DFT results

Within DFT (PBEsol), βII-Li3VO4 is found to have a theoretical density of 2.69 g/cm3 and a formation energy with respect to competing phases of -140 meV atom⁻¹.

Within r2SCAN meta-GGA, Ni2Zn2Ge in P-3m1 is found to have a mean atomic volume of 13.4 Å3/atom.

Within r2SCAN meta-GGA, Sm2HfN3 in Fddd is found to have a shear modulus of 135 GPa and a Young modulus of 327 GPa.

A (313) slab of Re6C2N in Cmcm was studied in r2SCAN meta-GGA, where its specific surface energy equals 3.63 J/m2.

Within r2SCAN meta-GGA, a neutral N vacancy in Mg3Sc4N6 in R-3m (N-rich) is found to have an energy of formation of 3.40 eV.

Mg2ZnWN4 in Pmn21 was studied in r²SCAN+rVV10, where its theoretical density equals 5.86 g/cm3, its formation energy with respect to competing phases equals 5 meV atom⁻¹ and its energy of cohesion equals 4.99 eV per atom.

LaTiN2 in P4/nmm was studied in DFT (PBEsol), where its net magnetic moment μ equals 0.00 μB/atom.

SrBiO3 in P4_2/n was studied in r2SCAN meta-GGA, where its theoretical density equals 7.33 g/cm3, its formation energy with respect to competing phases equals 27 meV atom⁻¹ and its energy of cohesion equals 4.49 eV per atom.

RbBaPtAu2 in Cmcm was studied in r2SCAN meta-GGA, where its mean atomic volume equals 30.4 Å3/atom.

Within r²SCANh, Ni3MnO4 in I4/mmm is found to have a mean atomic volume of 9.4 Å3/atom.

Na8GdGa4AlGe6O24(BH4)2 in P-4 was studied in r2SCAN meta-GGA, where its shear modulus equals 18 GPa and its Young modulus equals 47 GPa.

Within HSE06 hybrid DFT, InGaSb2 in I-42d is found to have a calculated electronic band gap of 0.57 eV. When Ga0.5In0.5Sb (alloy, F-43m) is measured, the band gap is 0.34 eV.

Within r2SCAN meta-GGA, a (21-30) slab of V2W in P-3m1 is found to have a work function φ of 4.44 eV.

Within r2SCAN meta-GGA, Ti4Ge2C3 in P-3m1 is found to have a theoretical density of 5.51 g/cm3, a formation energy with respect to competing phases of 125 meV atom⁻¹, an energy of cohesion of 6.21 eV per atom and a Fermi-level density of states of 0.30 per eV per atom.

Within r²SCAN+U, NaCa3Mn8O16 in Pm is found to have a ΔE_f of -2.30 eV per atom.

Within G0W0 from r²SCAN, TiSnO4 in P2/c is found to have a calculated difference between the direct and fundamental G0W0 band gaps without excitonic effects of 0.19 eV.

Hf4Zr8C8S5 in P-6m2 was studied in r2SCAN meta-GGA, where its net magnetic moment μ equals 0.00 μB/atom.

A (0001) slab of ZrAgZn in P6_3/mmc was studied in r2SCAN meta-GGA, where its specific surface energy equals 1.56 J/m2.

The (111) surface of MnGaAl2 in I4/mmm was studied in r2SCAN meta-GGA, where its work function φ equals 4.24 eV.

ReCoOs2 in Cmcm was studied in r2SCAN meta-GGA, where its theoretical density equals 19.72 g/cm3, its formation energy with respect to competing phases equals 74 meV atom⁻¹, its energy of cohesion equals 7.12 eV per atom and its Fermi-level density of states equals 0.56 per eV per atom.

Within HSE06 hybrid DFT, Mg16Ge16AsN31 in P1 is found to have a calculated electronic band gap of 3.11 eV.

Within r2SCAN meta-GGA, Na7SrAl8O15N in P1 is found to have a net magnetic moment μ of 0.00 μB/atom.

ordered In0.25Ga0.75As in P-43m was studied in r2SCAN meta-GGA, where its hydrogenic donor ionization energy E_D equals 2.5 meV, its donor Bohr radius equals 200.3 Å and its static dielectric constant for point-charge screening equals 14.6.

Ca2Ni3 in P-3m1 was studied in r²SCAN+rVV10, where its calculated electronic band gap equals 0.00 eV.